Calculated properties

r2SCAN meta-GGA gives Rb2LiGa3F12 [R-3m] an average electron effective mass of 0.57 mₑ.
r2SCAN+U predicts that Cs2KWF6 [R-3m] has an average electron effective mass of 0.49 mₑ.
r2SCAN meta-GGA gives SrCaB5O9Cl·H2O [P1] an average electron effective mass of 0.56 mₑ.
r2SCAN+rVV10 gives KTlBr4 [Pnna] an average electron effective mass of 0.47 mₑ.
r2SCAN meta-GGA gives K2Ba(SO4)2 [R-3m] an average electron effective mass of 0.52 mₑ.
r2SCAN+rVV10 predicts that Cs2KAlAs2 [Ibam] has an average electron effective mass of 0.22 mₑ.
r2SCAN+rVV10 predicts that Rb2SrCdP2 [Pmc2_1] has an average electron effective mass of 0.21 mₑ.
r2SCAN+rVV10 predicts that Lu(HSeO3)(SeO3)·2H2O [P2_12_12_1] has an average electron effective mass of 6.40 mₑ.
r2SCAN meta-GGA gives Y(SeO3)2 [P2_1/c] an average electron effective mass of 9.60 mₑ.
r2SCAN+rVV10 gives ordered Cs0.6Rb0.4H [C2/m] an average electron effective mass of 0.67 mₑ.
r2SCAN+rVV10 predicts that Cs4PbCd3Cl12 [Im-3m] has an average electron effective mass of 0.79 mₑ.
r2SCAN+U gives Mn2O(PO4) [P-1] an average electron effective mass of 4.50 mₑ.
r2SCAN meta-GGA gives AgZrO(PO4) [C2/c] an average electron effective mass of 0.57 mₑ.
r2SCAN meta-GGA predicts that CaHg2TeO6 [R-3] has an average electron effective mass of 0.33 mₑ.
r2SCAN meta-GGA predicts that tribarium silicate [I4/mcm] has an average electron effective mass of 1.80 mₑ.
r2SCAN+rVV10 predicts that KYGeCl6 [P-31c] has an average electron effective mass of 6.30 mₑ.
r2SCAN+U predicts that NiCoV4O12 [P1] has an average electron effective mass of 7.90 mₑ.
r2SCAN+U gives NiCrV4O12 [P1] an average electron effective mass of 8.30 mₑ.
r2SCAN+U gives CaFe3Ti4O12 [Im-3] an average electron effective mass of 1.10 mₑ.
r2SCAN+U predicts that KMo3O6(PO4)2 [P2_1/m] has an average electron effective mass of 8.10 mₑ.
r2SCAN+rVV10 predicts that PHF2 [P2_12_12_1] has an average electron effective mass of 0.84 mₑ.
r2SCAN+U predicts that Ag2CuMnO4 [P2/m] has an average electron effective mass of 0.59 mₑ.
r2SCAN meta-GGA gives BaCu2(PO4)2 [P-1] an average electron effective mass of 20.00 mₑ.
r2SCAN meta-GGA predicts that In2Nb3Cl9 [C2/m] has an average electron effective mass of 16.00 mₑ.